Q: What does r2SCAN with HSE06 band edges give for interstitial Zn in CdZn4S5 (space group P3m1) (remark: further charges may be stable)?
A: The ZPL (h⁺ capture at q = +1) is 1.57 eV, the reorganisation energy λ for hole capture by a centre of charge +1 is 0.41 eV, the emission maximum assuming radiative hole capture by a center of charge +1 is 1.15 eV and the emission bandwidth at 300 K for hole capture by a center of charge +1 is 0.37 eV.

Task: estimate the r2SCAN meta-GGA result for the (100) surface of HfZr4Zn5 (space group P4/mmm) (ending in HfZr4 over 5 Zn).
Answer: work function 4.05 eV